Q: What does PET-OMat-S (machine-learned potential) give for the (10-10) surface of Li3NdBi2 [P-3m1] (8.1 Å film)?
A: The surface energy σ is 0.72 J m⁻².

Q: What does HSE06+D3(BJ) give for F substituting for O (1-fold site) in BaH5O3Br [P4/nmm] (1 in 12)?
A: The calculated largest E$_g$ near the Fermi energy is 5.412 eV and the calculated HOMO-LUMO gap is 0.000 eV.

Task: estimate the PBEsol result for Ta5W2 [R-3m] (remark: without LO-TO splitting).
Answer: highest optical phonon frequency at Γ 186 cm⁻¹

Task: estimate the PBEsol result for Ta$_2$W$_3$Mo$_2$ [R$\bar{3}$m].
Answer: minimum optical phonon frequency ω$_{min}$ at the Γ point (imaginary modes negative) 140.0 cm⁻¹

Q: What does BLYP+D3(BJ) give for AuBO$_2$ [C2/c] (remark: doubtful: it relaxed to a cell whose proportions differ from the given one's by over 8%)?
A: The formation energy from the elements is -1.37 eV atom⁻¹.

Q: What does r²SCAN give for a neutral vacancy on the Ga sublattice in Pt$_5$GaP [P4/mmm] (simulation box of 28 atoms)?
A: The average nearest-neighbor outward relaxation at the defect site is -0.015 Å and the maximum atomic displacement in the host lattice is 0.029 Å.

Q: What does PBEsol give for Zr$_2$PdAu$_3$ [P4mm]?
A: The D(E) averaged from about 0.4 eV below to about 0.4 eV above E$_F$ is 0.419 states/eV per atom.

Q: What does PBEsol give for V3Ru2Fe2 [R-3m]?
A: The bulk elastic modulus is 208 GPa.

Task: estimate the mTASK result for Ti8In2C3N3 [P-3m1].
Answer: D(E) averaged from about 0.4 eV below to about 0.4 eV above E$_F$ 0.295 states/eV per atom

Task: estimate the PBEsol result for Sc$_4$N$_2$O$_3$ [C2/m].
Answer: conduction-band effective mass 1.30 m_e

Task: estimate the PBEsol result for the (010) surface of SrCoTeO5 [C2/c] (9.4 Å film).
Answer: E$_{vac}$ − E$_F$ 4.70 eV

Task: estimate the PET-OMat-S (machine-learned potential) result for MgCd3Zn2Te5S [Cm].
Answer: formation energy from the elements -0.53 eV atom⁻¹

Q: What does AM05 give for a neutral vacancy on the In sublattice in Sr$_2$In [I4/mmm] (In-rich case, periodic cell with 27 atoms) (remark: doubtful: it includes the strain energy of another functional's geometry)?
A: The E$_{form}$ is 1.79 eV.

Task: estimate the r2SCAN+rVV10+SOC result for Y$_3$Ta$_6$ON$_{11}$ [Amm2] (short dopant–dopant distance).
Answer: D(E) averaged from about 0.4 eV below to about 0.4 eV above E$_F$ 0.180 states/eV per atom

Task: estimate the SCAN+rVV10 result for HfNb2WSi2 [Fmm2].
Answer: calculated band gap 0.00 eV

Task: estimate the HSE06 result for a neutral Pb-on-Se antisite (site 1 of 2) in Pb5Se3Te2 [Immm] (30-atom cell).
Answer: calculated HOMO-LUMO gap 0.000 eV

In the lab, LaY2Ni9 (R-3m) shows a = 5.02, c = 24.48 Å (3R, PuNi3 type, XRD refinement).
Task: estimate the r²SCAN result for LaY$_2$Ni$_9$ [R$\bar{3}$m].
Answer: a 4.973 Å, length of lattice vector c 24.25 Å, calculated density 8.104 g cm⁻³, mean nearest-neighbor separation 2.561 Å and average distance d$_{avg}$ from Ni to the 6 nearest atoms 2.480 Å

Task: estimate the HSE06 result for a neutral Au antisite on the Ni site in NiAu$_2$Zn [P4/mmm] (simulation box of 32 atoms).
Answer: D(E) averaged from about 0.4 eV below to about 0.4 eV above E$_F$ 0.191 states/eV per atom

Q: What does PBEsol give for Hf substituting for Au in L12-ordered Au$_3$Cu (Hf doping level: 8.33%)?
A: The D(E) averaged from about 0.4 eV below to about 0.4 eV above E$_F$ is 0.390 states/eV per atom.

Q: What does optB88-vdW give for ZrSc$_7$Si [Fmm2]?
A: The calculated band gap is 0.00 eV.

Task: estimate the optB88-vdW result for TiSi$_2$ [P3$_2$12].
Answer: D(E) averaged from about 0.4 eV below to about 0.4 eV above E$_F$ 0.429 states/eV per atom

Q: What does r²SCAN give for the (11-20) surface of In2GeSTe2 [P3m1] (6.2 Å film)?
A: The IP is 4.57 eV.

Task: estimate the HSE06 result for Ba substituting for Sr in LiSrBi [Pnma] (1/8 substitution).
Answer: substitution energy -0.01 eV

Task: estimate the HSE12 result for a (11$\bar{2}$0) thin film of Pt$_2$NiAg (thickness ~8 Å, Zn replacing the outermost Ag atoms) (remark: doubtful: the cells may be in different spin or electronic states, so their differences needn't come from the stated change).
Answer: D(E) averaged from about 0.2 eV below to about 0.2 eV above E$_F$ 0.227 states/eV per atom, DOS spin polarization near E$_F$ -11.55 % and maximum spin magnetic moment on a single atom 1.512 μB